First-principles data

compound & symmetry & system & theory & remark & result \\
\hline
ordered Mg$_{0.5}$Cd$_{0.5}$Se$_{0.75}$Te$_{0.25}$ & R3m, rhombohedral & Br-for-Te substitution (Br$_{\mathrm{Te}}$), on 1 of 4 sublattice sites & DFT (r2SCAN) & - & lattice constant a 4.345 Å; lattice constant c 42.90 Å; mean distance from the doped site to its 4 nearest neighbours 2.849 Å; change in volume per atom 0.292 % \\
B4PAsSb2 & Pmm2 & Se substituting for As, 1 in 8 & revTPSS & - & computed gap between filled and empty levels 0.000 eV \\
GaAl3P3As & Cm & neutral Cu interstitial, 32-atom cell & PBEsol+D3(BJ) & - & computed widest gap near the Fermi level 1.224 eV; computed gap between filled and empty levels 0.000 eV \\
NiCo$_{3}$ & Pm$\bar{3}$m, cubic & - & OFR2 & - & net magnetic moment 1.40 μB/atom \\
rock salt YSe & - & S-for-Se substitution (S$_{\mathrm{Se}}$), on 1 of 27 sublattice sites & vdW-DF3-opt2 & - & density of states within about 0.4 eV of the Fermi level 0.475 states/eV per atom \\
Rh4Ni & R-3m & - & WC & - & density of states within about 0.2 eV of the Fermi level 1.448 states/eV per atom; spin polarisation near the Fermi level -13.13 %; largest spin moment on one atom 0.545 μB \\
CaMgLa$_{4}$Zn$_{6}$ & I4/mmm, tetragonal & - & PET-OMat-S (machine-learned potential) & - & formation energy -0.27 eV/atom \\
Lu$_{3}$Ru$_{2}$Ni & P4/mmm, tetragonal & - & DFT (r2SCAN) & - & bulk modulus 123 GPa \\
Te$_{2}$Se & P6$_{3}$mc, hexagonal & - & LDA (VWN) & - & hole mass (harmonic mean over directions) 0.274 m_e \\
Y$_{3}$SnTe$_{2}$ & C2/c, monoclinic & Se-for-Te substitution (Se$_{\mathrm{Te}}$) (site 2 of 2), on 1 of 12 sublattice sites & r2SCAN+D3(BJ) & - & substitution energy -0.73 eV \\
La$_{8}$GeSe$_{4}$S$_{3}$ & R$\bar{3}$m, rhombohedral & neutral Se vacancy (V$_{\mathrm{Se}}$) (site 1 of 2), 32 atoms per supercell & hybrid DFT (HSE06) & - & density of states within about 0.4 eV of the Fermi level 0.417 states/eV per atom \\
CdZn$_{2}$SSe$_{2}$ & I$\bar{4}$m2, tetragonal & - & DFT (PBEsol) & - & elastic Debye temperature 251.4 K \\
InAl$_{2}$NP$_{2}$(100) slab & Imm2, orthorhombic & 5.6-Å-thick slab & DFT (PBEsol) & - & surface energy 1.06 J/m2 \\
Ba$_{3}$LaFe$_{2}$O$_{9}$ & P$\bar{3}$m1, trigonal & neutral Ba vacancy (V$_{\mathrm{Ba}}$) (12-fold site), 30 atoms per supercell & LDA+U & - & density of states within about 0.4 eV of the Fermi level 0.356 states/eV per atom; spin polarisation near the Fermi level 14.84 %; net spin moment of the cell 13.52 μB; largest spin moment on one atom 3.068 μB \\
LaPtGa$_{3}$(100) slab & I4mm, tetragonal & 8.7-Å-thick slab & rev-vdW-DF2 & - & work function 4.09 eV \\
Na$_{2}$CuAs & Cmcm, orthorhombic & - & SOGGA & - & formation energy -0.29 eV/atom \\
Ti5RhCo4 & P4/mmm & (101) surface, 11.5 Å film & DFT (PBEsol) & doubtful & net magnetic moment 0.16 μB/atom \\
SrIrSi(100) slab & P4/nmm, tetragonal & 12.2-Å-thick slab & HSEsol & - & work function 3.24 eV \\
WAl$_{12}$ & Im$\bar{3}$, cubic & Ge-for-W substitution (Ge$_{\mathrm{W}}$), on 1 of 4 sublattice sites & DFT (PBEsol) & - & density of states within about 0.4 eV of the Fermi level 0.327 states/eV per atom \\
Nb₆WCN₆ & No. 156 & Ta dopant on a Nb site (TaNb) (site 2 of 6), with 5.56% tantalum & DFT (r2SCAN) & - & density of states within about 0.4 eV of the Fermi level 0.135 states/eV per atom \\
W2C & - & (11-20) film, about 10 Å thick, with V for the outermost W & hybrid DFT (HSE06) & - & density of states within about 0.2 eV of the Fermi level 0.341 states/eV per atom; spin polarisation near the Fermi level 1.86 %; largest spin moment on one atom 1.386 μB \\
CsLaCdTe$_{3}$ & Cmcm, orthorhombic & neutral Te vacancy (V$_{\mathrm{Te}}$) (4-fold site), 36-site supercell, all Δμ = 0 relative to the elemental phases & DFT (r2SCAN) & - & formation energy 2.89 eV \\
ZrPdGe(010) slab & P2$_{1}$/m, monoclinic & 7.9-Å-thick slab & DFT (r2SCAN) & - & mean distance to the nearest neighbour 2.596 Å; distance between the film's outermost nuclei 6.330 Å; shortest distance between two atoms 2.472 Å \\
ordered Sn$_{4}$As$_{3}$Se$_{0.5}$S$_{0.5}$ & Immm, orthorhombic & - & DFT (LDA) & doubtful: it includes the strain energy of another functional's geometry & formation energy -0.12 eV/atom \\
HfCo$_{2}$P$_{2}$ & P$\bar{3}$m1, trigonal & neutral N interstitial defect (N$_{\mathrm{i}}$), 30 atoms per supercell & DFT (PBEsol) & - & density of states within about 0.4 eV of the Fermi level 0.616 states/eV per atom \\
ordered BaAg$_{2}$Sn$_{0.5}$Ge$_{1.5}$ & Amm2, orthorhombic & - & PET-MAD-S 1.6 (machine-learned potential) & - & bulk modulus 58 GPa \\
CaIr$_{2}$GaSi(100) slab & P4/nmm, tetragonal & 6.2-Å-thick slab & hybrid DFT (HSE06) & - & density of states within about 0.2 eV of the Fermi level 0.289 states/eV per atom \\
FeN$_{2}$ & Pnnm, orthorhombic & - & PBEsol+DMFT & - & largest lasting moment of a d shell in the paramagnet 0.641 μB; largest instantaneous moment of a d shell 1.703 μB; mass enhancement of the quasiparticles 1.813 \\
ordered PtSe$_{1.5}$Te$_{0.5}$ & C2/m, monoclinic & In-for-Pt substitution (In$_{\mathrm{Pt}}$) (next to 5 Se and 1 Te), on 1 of 12 sublattice sites & rVV10 & - & substitution energy -0.08 eV \\
Ti$_{4}$Ta$_{2}$C$_{5}$(110) slab & C2/m, monoclinic & 8.8-Å-thick slab & DFT (PBEsol) & - & density of states within about 0.2 eV of the Fermi level 0.529 states/eV per atom \\
ZrAg$_{4}$(001) slab & Immm, orthorhombic & 21.8-Å-thick slab & SCAN+rVV10 & doubtful: it includes the strain energy of another functional's geometry & surface energy 1.19 J/m2 \\
RbAgS$_{3}$ & - & thin (001)-oriented layer, ~10 Å thick, indexed on the ordered crystal's axes & hybrid DFT (HSE06) & - & ionization energy 5.13 eV \\